Computed values

| Compound | Symmetry | Functional | Remark | ΔH_f [eV/atom] |
|---|---|---|---|---|
| scandium titanium selenide (Sc4TiSe3) | Cmmm, #65 | PBEsol | not the ground state | -0.94 |